Calculated properties

r2SCAN predicts that P substituting for Si at the (211) twin boundary in C11b MoSi₂ (on a Si site at a distance of 3.4 Å from the grain boundary plane, 1 solute atom per 0.85 nm² of boundary) (remark: not checked against measurements) has a segregation energy from a substitutional site in bulk MoSi2 (negative if bound) of -0.07 eV.